Simulation summary

formula; space group; case; functional; remark; surface energy σ [J/m²]
(001) monoclinic Te1 Ti5 surface; C2/m, monoclinic; -; r2SCAN meta-GGA; -; 1.1
(110) monoclinic Ge2 O48 Pd1 Si21 surface; C2, monoclinic; -; r2SCAN meta-GGA; may be polar; 1.7
Bi2PdO4; P4/ncc; (111) surface; r2SCAN meta-GGA; -; 0.6
(1-10) triclinic Ag16 B8 Ga8 S1 Se31 surface; P1, triclinic; -; r2SCAN meta-GGA; -; 0.3
(213) tetragonal Ga1 Nb1 Rh2 surface; I4/mmm, tetragonal; -; r2SCAN meta-GGA; -; 2.2
Co2NbGa; P4/mmm; (101) surface; r²SCAN+rVV10; -; 2.6
(331) cubic Al2 Ir1 Li1 surface; Fm-3m, cubic; -; r2SCAN meta-GGA; -; 1.5
(010) monoclinic Ag1 Cd1 In1 S3 surface; Cc, monoclinic; -; r²SCAN+rVV10; -; 0.5
(001) tetragonal Dy1 Fe1 Si1 surface; P4/nmm, tetragonal; -; r2SCAN meta-GGA; -; 0.8
(110) tetragonal Al11 Bi1 O24 Se2 Sr8 surface; P-4, tetragonal; -; r2SCAN meta-GGA; may be polar; 1.1
(001) tetragonal Cd2 Se1 Te1 surface; P-4m2, tetragonal; -; r2SCAN meta-GGA; -; 0.4
(113) monoclinic Ge3 Hf3 Ni1 surface; C2/m, monoclinic; without spin polarization; DFT (PBEsol); -; 1.8